First-principles data

Q: What does r²SCAN+D3(BJ)-ATM+SOC give for AgZrHf in I4mm, No. 107?
A: The calculated VBM–CBM gap is 0.0 eV.

Task: estimate the r²SCAN+D3(BJ) result for Sb4TeSe3Br4 in P3m1, No. 156.
Answer: volume 31 Å^3/atom